amorphous indium-gallium oxide (1:1 In:Ga), O atom (bonded to 2 In and 1 Ga; 2.41 Å from the defect) at an O vacancy holding one H (charge +1; as H on metal; the missing O was bonded to 3 In; nearest metals In at 2.0 Å, In at 2.1 Å, In at 2.5 Å, Ga at 3.2 Å and In at 3.5 Å)
functional: r2SCAN
remark: not checked against measurements; a learned potential made the glass; without the cell's charged background, about 0.2 eV higher per unit of positive charge; with the core hole its sign may differ
initial-state O 1s binding energy relative to the average for oxygen in the defect-free film: -0.01 eV
initial-state chemical shift of the O 1s XPS binding energy from the same atom's defect-free value: 0.44 eV

gas-phase ion-pair formation e⁻ + SnEt2Cl → SnEtCl⁻ + C2H5⁺ + e⁻
functional: PBE0-D3(BJ)//ωB97X-D3(BJ)
remark: not checked against measurements
thermochemical onset at 0 K: 8.15 eV

o-HfO2(100) on a-SiO2, added O atom (bonded to 2 Si at 1.60 to 1.66 Å with an angle of 130°; 4.1 Å into the amorphous SiO2 from the interface) at interstitial O (charge -2; 4.1 Å into the amorphous SiO2 from the interface) in a stack
functional: r2SCAN ΔSCF on HSE06 geometries
remark: atoms' shifts narrowly missed their lab check; one small model of the interface; atoms move off their sites; includes this model's interface dipole; not converged with the cell's size
core-level O 1s binding-energy shift (relative to the mean line inside the orthorhombic HfO2 without the defect): 0.14 eV

thermal ALD of Al3Ti on Al-terminated Al3Ti(110) from Ti(CH3CH(CH3)O)4, then AlH3(N(CH3)3), doses: 10 Pa for 2 s then 100 Pa for 10 s, with 5 s purges
functional: a mean-field microkinetic model on r2SCAN+rVV10//rev-vdW-DF2 (worse than guessing on published processes)
remark: this model missed its lab check; the model has no sink for the precursor's carbon, so any that stays limits growth; saturation is unsure, as dense layers rebuild the surface; the cycles deposit an excess of the co-reactant's metal, with solid Al2O3 favoured; the co-reactant alone keeps depositing its own metal
net Al GPC at 400 °C: 1.1e+07 atoms/nm²
net Ti GPC at 400 °C: 0.00 atoms/nm²

Ru(C2H5)(CO) adsorbed on Ru(0001)
functional: optB88-vdW//rev-vdW-DF2
remark: the same calculation in rev-vdW-DF2 missed its lab check; some starts fell apart, so it may be short-lived
formation energy relative to Ru(s), CH4(g), H2O(g) and H2(g): 2.73 eV

GaAs, Bi_{As}, neutral, defect concentration 1 × 10²⁰ cm⁻³
functional: HSE06 (partly with r2SCAN force constants) + T-matrix and Boltzmann transport
remark: the same calculation in r2SCAN missed its lab check
κ_L (300 K, defect mass perturbation only): 27.8 W/(m·K)
lattice thermal conductivity κ_L at 300 K including only the force-constant perturbation of the defect: 39.7 W/(m·K)

cubic In2O3, S_{O}, total spin moment of 0 μB in the +4 charge state and 1 μB in the +3 charge state, with a metastable structure in the +4 charge state
functional: HISS
remark: the same atoms are lower as another defect; one charge is never the lowest (negative U)
mass-weighted lattice relaxation ΔQ between the +4 and +3 charge states: 7.79 amu^½ Å
maximum ionic displacement between the +4 and +3 charge states: 0.88 Å

Si, S_{Si}-V_{Si} pair, total magnetization (μB): 1 for q = +1, 0 for q = 0
functional: HSE06
remark: the spin is unsure; such values missed their lab check
photoluminescence linewidth at 0 K for recombination of a conduction-band electron with the defect in charge state +1: 0.07 eV
full width at half maximum of the emission band at 0 K for hole capture at charge 0: 0.08 eV

a-InGaZnO4 at a low density of 5.24 g/cm³, O atom (bonded to 1 In, 1 Ga and 1 Zn; 3.79 Å from the defect) at interstitial H (charge -1; as H on metal; nearest metals In at 1.8 Å, In at 1.9 Å, Zn at 2.8 Å, Zn at 3.0 Å and Zn at 3.3 Å)
functional: r2SCAN
remark: such values missed their lab check; a learned potential made the glass; usually not the lowest form at this charge; includes a lasting rearrangement of the glass; the sign means little, as η is near 1
¹⁷O quadrupole coupling C_Q (eQV_zz/h): -4.68 MHz
asymmetry parameter of the nuclear quadrupole interaction: 1

pre-reaction complex of the gas-phase protolysis Zn(C2H5)2 + HN(CH3)2 → Zn(N(CH3)2)(C2H5) + C2H6, S = 0
functional: PW6B95-D3(BJ)//ωB97X-D3(BJ)
remark: not checked against measurements
enthalpy minus the summed enthalpies of the isolated reactants, all at 298 K: -41.7 kJ mol⁻¹

monoclinic Ba3Cd2As4 (C2/m, #12), r2SCAN-relaxed structure, b < c < a
functional: PBEsol + Boltzmann transport with a constant relaxation time
remark: the same calculation in r2SCAN missed its lab check on Hall coefficients for a constant mean free path; without dispersion, so weakly bound layers or chains may lie too far apart; its Fermi surface is small, so slight doping could change this greatly; it has a gap, or nearly one, in some functional, so may be no metal; a component's sign depends on the scattering that is assumed; so anisotropic that a polycrystal's value can lie far from the mean
direction-averaged initial slope dρ_H/dB of the ordinary Hall resistivity at 295 K (negative if electron-like): 80.9 ×10⁻¹⁰ m³/C

isolated neutral K–Cu diatomic system, lowest-energy state found, with respect to the isolated atoms
functional: scalar-relativistic MP2
remark: not checked against measurements
interaction energy ΔE_int at 1.8 Å: 1.621 eV
interaction energy ΔE_int at 2 Å: 0.173 eV
interaction energy ΔE_int at 2.2 Å: -0.662 eV

gaseous RhCl(CO)2, 10 Pa in a N2 background of 100 Pa
functional: unimolecular rate theory on ωB97M(2)//PBE0-D3(BJ)
remark: the same calculation in ωB97M-V missed its lab check on main-group rates; faster routes may be missing
log10 of the upper-bound overall first-order rate of one-step unimolecular decomposition in s⁻¹ at 100 °C: -11.2
log10 of the upper-bound overall first-order rate of one-step unimolecular decomposition in s⁻¹ at 200 °C: -4.9
log10 of the upper-bound overall first-order rate of one-step unimolecular decomposition in s⁻¹ at 300 °C: -0.8
log10 of the upper-bound overall first-order rate of one-step unimolecular decomposition in s⁻¹ at 400 °C: 2.1
lower-limit temperature for total one-step unimolecular decomposition at 0.01 s⁻¹: 265 °C

bare Mo(110), Mo(CO)6 adsorbed on a full inhibitor layer of hexafluoroacetylacetone (enol) (bound by Hhfac → C5HO2F6* + ½ H2; 2.6 per nm²), less one molecule per cell,, 1.54 nm² cell
functional: r2SCAN+rVV10
minimum interatomic distance between O of the adsorbed molecule and Mo of the substrate surface: 2.26 Å
Mo height of the precursor above the pristine layer's top heavy atom: 1.0 Å
net Bader charge of the adsorbed molecule: -0.02 e

rearranged form of amorphous SiO2 with F, one impact of a neutral 25 eV Cl atom, incident along the normal, on a line that passes 0.56 Å from F 1.4 Å below the top and 0.92 Å from Si 2.3 Å below the top, slab at 0 K
functional: r2SCAN molecular dynamics
remark: the slab is thin for this impact; one trajectory, not a mean; a learned potential made the glass
max. Cl depth relative to the highest host atom (positive below, negative above): 1.89 Å

gaseous MoO(Me-amd)2, name: bis(N,N'-dimethylacetamidinato)oxomolybdenum
functional: binary-encounter-Bethe (BEB) theory on Hartree-Fock orbitals with an ωB97M-V threshold
remark: not checked against measurements; Hartree-Fock's electronic state may differ from DFT's
k_iz (Maxwellian, T_e = 2 eV): 1.9e-15 m³/s
k_iz (Maxwellian, T_e = 3 eV): 9.7e-15 m³/s
k_iz (Maxwellian, T_e = 5 eV): 4.9e-14 m³/s
k_iz (Maxwellian, T_e = 10 eV): 2.3e-13 m³/s

Ta (Im-3m), free-standing 0.79 nm diameter [100] nanowire, 9 atoms per repeat
functional: RPBE on rescaled r2SCAN geometries
remark: not checked against measurements
energy per atom relative to the bulk crystal at 0 K: 1.392 eV per atom
excess energy normalized by the nominal surface area at 0 K: 2.39 J m-2

gaseous Mo(vinyl)F5, name: pentafluoro(vinyl)molybdenum
functional: ωB97X-D3(BJ)
E_ZPE: 1.510 eV

ligand-exchange pathway from IrCl3 + AlH3 to IrHCl2 + AlH2Cl in the gas phase
functional: ωB97M-V//ωB97X-D3(BJ)
remark: not checked against measurements; strong spin-orbit coupling is left out
heat of reaction ΔH at 298 K: -192.8 kJ mol⁻¹
Δ_rG(100 °C, 1 bar): -197.7 kJ mol⁻¹
Δ_rG(200 °C, 1 bar): -199.3 kJ mol⁻¹
Δ_rG(300 °C, 1 bar): -200.8 kJ mol⁻¹
Δ_rG(400 °C, 1 bar): -202.4 kJ mol⁻¹

gas-phase reaction SbMe2(NHtBu) → SbMe2 + NHtBu
functional: CCSD(T)//PBE0-D3(BJ)
remark: not checked against measurements
bond dissociation energy at 298 K (as an enthalpy): 253.7 kJ mol⁻¹

substitutional Mo on the Ir site in amorphous Ir45Ta55, averaged over sites
functional: r2SCAN
remark: a learned potential made the glass
net Bader charge of Mo: 0.14 e
volume assigned to molybdenum by Bader partitioning of the charge density: 15.4 Å³
Mo magmom: 0.0 μB
d_NN of Mo: 2.61 Å

fluorinated monoclinic HfO2(-111), with 18.3 F per nm², reaction Hf(hfac)2* + 2 F* → Hf vacancy + HfF2(hfac)2(g) at a top Hf atom (originally bonded to already come out onto the surface, 6.3 Å from its site, and has 6 F), in a rebuilt form of the surface, 1.31 nm² cell
functional: rev-vdW-DF2//r2SCAN+rVV10
remark: not checked against measurements; crowded by its periodic images; the surface has many rebuilt forms, and lower ones may exist; the surface is metastable, as it has a lower form
ΔE_des of the etch product: 2.84 eV

Σ75 (7-51)[11-2] symmetric tilt grain boundary in rock-salt TaC
functional: RPBE
remark: not checked against measurements; a lower structure may exist; may depend on the cell's size
ideal work of separation: 2.74 J m-2

amorphous multicomponent oxide with In, Ga and Zn cations in a mole ratio of 4:2:3, O atom (bonded to 3 In and 1 Zn; 3.03 Å from the defect) at an O vacancy holding one H (charge +1; as H on metal; the missing O was bonded to 1 In, 1 Ga and 2 Zn; nearest metals Zn at 1.9 Å, Zn at 2.0 Å, Ga at 2.9 Å, Ga at 3.0 Å and In at 3.7 Å)
functional: r2SCAN
remark: such values missed their lab check; a learned potential made the glass; includes a lasting rearrangement of the glass
¹⁷O quadrupole coupling C_Q (eQV_zz/h): 2.69 MHz
asymmetry parameter of the nuclear quadrupole interaction: 0.75